Calculations on C14 Laves phase DyMg2 with r²SCAN yield a Dy 5d contribution to N(E_F) in states per eV per Dy atom of 1.75.

Calculations on monoclinic Zr4Fe2Ga5 [No. 10] with r²SCAN yield a Zr 4d contribution to N(E_F) in states per eV per Zr atom of 0.68, a Fe 3d contribution to N(E_F) in states per eV per Fe atom of 0.46, a Ga 4s contribution to N(E_F) in states per eV per Ga atom of 0.020 and a Ga 4p contribution to N(E_F) in states per eV per Ga atom of 0.23.

With r²SCAN, we obtain for orthorhombic ZrTi2Co2 [No. 36] a Zr 4d contribution to N(E_F) in states per eV per Zr atom of 0.96, a Ti 3d contribution to N(E_F) in states per eV per Ti atom of 0.73 and a Co 3d contribution to N(E_F) in states per eV per Co atom of 0.54.

With r²SCAN, we obtain for trigonal Sr2Mg12Sn7 [No. 147] a Sr 4d contribution to N(E_F) in states per eV per Sr atom of 0.057, a Sn 5s contribution to N(E_F) in states per eV per Sn atom of 0.005 and a Sn 5p contribution to N(E_F) in states per eV per Sn atom of 0.19.

Calculations on rhombohedral SrCu4P2 [No. 166] with r²SCAN yield a Sr 4d contribution to N(E_F) in states per eV per Sr atom of 0.47, a Cu 3d contribution to N(E_F) in states per eV per Cu atom of 0.075 and a P 3p contribution to N(E_F) in states per eV per P atom of 0.21.

Calculations on orthorhombic Ca3Rh2In2 [No. 57] with r²SCAN yield a Ca 3d contribution to N(E_F) in states per eV per Ca atom of 0.27, a Rh 4d contribution to N(E_F) in states per eV per Rh atom of 0.42, an In 5s contribution to N(E_F) in states per eV per In atom of 0.045 and an In 5p contribution to N(E_F) in states per eV per In atom of 0.74.

Calculations on hexagonal Y3Mg3Pt2Au [No. 189] with r²SCAN yield an Y 4d contribution to N(E_F) in states per eV per Y atom of 1.34, a Pt 5d contribution to N(E_F) in states per eV per Pt atom of 0.17 and an Au 5d contribution to N(E_F) in states per eV per Au atom of 0.070.

Calculations on tetragonal CaPdPtIn2 [No. 129] with r²SCAN yield a Ca 3d contribution to N(E_F) in states per eV per Ca atom of 0.39, a Pd 4d contribution to N(E_F) in states per eV per Pd atom of 0.16, a Pt 5d contribution to N(E_F) in states per eV per Pt atom of 0.29, an In 5s contribution to N(E_F) in states per eV per In atom of 0.062 and an In 5p contribution to N(E_F) in states per eV per In atom of 0.54.

Calculations on tetragonal CrPt4CuGa2 [No. 123] with r²SCAN yield a Cr 3d contribution to N(E_F) in states per eV per Cr atom of 0.91, a Pt 5d contribution to N(E_F) in states per eV per Pt atom of 0.34, a Cu 3d contribution to N(E_F) in states per eV per Cu atom of 0.19, a Ga 4s contribution to N(E_F) in states per eV per Ga atom of 0.061 and a Ga 4p contribution to N(E_F) in states per eV per Ga atom of 0.25.

With r2SCAN+rVV10, we obtain for cubic antimony [No. 229] a Sb 5s contribution to N(E_F) in states per eV per Sb atom of 0.041 and a Sb 5p contribution to N(E_F) in states per eV per Sb atom of 0.52.

With r²SCAN, we obtain for tetragonal Y2AgAl8 [No. 123] an Y 4d contribution to N(E_F) in states per eV per Y atom of 0.47, an Ag 4d contribution to N(E_F) in states per eV per Ag atom of 0.084 and an Al 3p contribution to N(E_F) in states per eV per Al atom of 0.23.

With r²SCAN, we obtain for tetragonal Hf2Pd9Ga [No. 123] a Hf 5d contribution to N(E_F) in states per eV per Hf atom of 0.27, a Pd 4d contribution to N(E_F) in states per eV per Pd atom of 0.12, a Ga 4s contribution to N(E_F) in states per eV per Ga atom of 0.059 and a Ga 4p contribution to N(E_F) in states per eV per Ga atom of 0.14.